Calculated properties

Mn₅Ti₆ZrSc₄P₈ [Cmm2, orthorhombic]
functional: r2SCAN meta-GGA
remark: doubtful
density of states within about 0.4 eV of the Fermi level: 0.554 states/eV per atom
spin polarisation near the Fermi level: 13.48 %
largest spin moment on one atom: 3.878 μB
energy of mixing from Sc2Zr3Ti3P4 and Sc2Ti3Mn3P4 in the Pmm2 structure: -32.13 meV/atom

FeWNb₁₄ [P4/mmm, tetragonal], neutral vacant Nb site (Va_{Nb}) (site 1 of 5), 32-atom cell
functional: r2SCAN meta-GGA
density of states within about 0.4 eV of the Fermi level: 1.115 states/eV per atom

CuLuSi(112̄0) surface [P6₃/mmc, hexagonal], 8.1 Å film
functional: optB88-vdW
remark: doubtful
density of states within about 0.2 eV of the Fermi level: 0.337 states/eV per atom

ZnMgSSe [Cm, monoclinic], Cu incorporated on the Zn sublattice (Cu_{Zn}) (site 1 of 3), 1 in 9
functional: r2SCAN meta-GGA
lattice constant a: 14.83 Å
lattice constant b: 4.004 Å
lattice constant c: 9.501 Å
mean distance from the doped site to its 4 nearest neighbours: 2.392 Å
change in volume per atom: -0.470 %

Hf₃La₄O₁₂ [R3̄, rhombohedral]
functional: HSE06 hybrid DFT
volume: 13.5 Å³/atom

Au₂Nb(0 0 1) surface [Cmcm, orthorhombic], 4.8 Å film
functional: r2SCAN meta-GGA
surface energy: 1.04 J/m2

Sn2SiGeN4 [Cm]
functional: DFT-LDA
remark: doubtful: it includes the strain energy of another functional's geometry
formation energy: -0.45 eV/atom

TaLi₂O₃(0 1 0) surface [C2/m, monoclinic], 8.8 Å film
functional: r2SCAN meta-GGA
ionization energy: 4.06 eV

Zn₂HgS₃ [Cm, monoclinic]
functional: HSE06 hybrid DFT
theoretical widest gap near the Fermi level: 2.044 eV
theoretical gap between filled and empty levels: 2.044 eV

AlTa₄Si(1 0 0) surface [I422, tetragonal], 12.4 Å film
functional: SOGGA
work function: 3.85 eV

Zn₄FeZr [F4̄3m, cubic], Ru incorporated on the Fe sublattice (Ru_{Fe}), 1 in 4
functional: GGA-PBEsol
substitution energy: -1.27 eV

CuRh₉Mn₂ [P4/mmm, tetragonal], neutral antisite Mn on the Cu sublattice (Mn_{Cu}), 48-atom cell
functional: r2SCAN meta-GGA
remark: doubtful
net spin moment of the cell: 31.06 μB

cryolite-type ScNa₃F₆, Se incorporated on the F sublattice (Se_{F}) (site 1 of 3), 1 in 24
functional: HSE06 hybrid DFT
lattice constant a: 5.781 Å
lattice constant b: 5.902 Å
lattice constant c: 9.981 Å
mean distance from the doped site to its 3 nearest neighbours: 2.682 Å
change in volume per atom: 5.125 %

TiSe2, (001) film, about 8 Å thick
functional: MGGAC
ionization energy: 5.86 eV

Cu₃Ag [P4/mmm, tetragonal], neutral vacant Ag site (Va_{Ag}), 32-atom cell, Cu-rich
functional: GGA-PBEsol
formation energy: 1.22 eV

Y₄As₃Te [P6₃/mmc, hexagonal], neutral vacant As site (Va_{As}) (site 1 of 2), 48-atom cell
functional: DFT-LDA
density of states within about 0.4 eV of the Fermi level: 0.321 states/eV per atom

Mo2V2S3Se5 [Pm], Bi substituting for V (site 2 of 2), 1 in 4
functional: GGA-PBEsol
density of states within about 0.4 eV of the Fermi level: 0.509 states/eV per atom
spin polarisation near the Fermi level: 4.05 %
largest spin moment on one atom: 0.615 μB

ZnPd₇Sb₂As₂(1 0 0) surface [I4/mmm, tetragonal], 8.0 Å film
functional: GAM
work function: 4.34 eV

GaIn₂La₃(101̄0) surface [P3̄m1, trigonal], 18.8 Å film
functional: HSE06 hybrid DFT
remark: doubtful: it includes the strain energy of another functional's geometry
surface energy: 0.91 J/m2

Ni₂Pt(0 1 0) surface [C2/m, monoclinic], 3.7 Å film
functional: HSE06 hybrid DFT
remark: doubtful: the run may have ended in a false, metastable or unconverged electronic or spin state
net magnetic moment: 0.80 μB/atom

V₂HfSr₃O₉ [P3̄m1, trigonal], Cr incorporated on the vanadium sublattice (Cr_{V}), 1 in 4
functional: BLYP
remark: doubtful: it includes the strain energy of another functional's geometry
substitution energy: 1.38 eV

Zn₂Ca₂Sr [Cmmm, orthorhombic]
functional: GGA-PBEsol
volume: 30.4 Å³/atom

hexagonal ZrO [P-62m], P substituting for O, 1 in 18
functional: r2SCAN meta-GGA
lattice constant a: 5.371 Å
lattice constant c: 3.185 Å
mean distance from the doped site to its 5 nearest neighbours: 2.411 Å
change in volume per atom: 3.302 %

ScCu5Sn2 [P4/mmm], neutral Cu vacancy (13-fold site), 32-atom cell
functional: r2SCAN meta-GGA
density of states within about 0.4 eV of the Fermi level: 0.319 states/eV per atom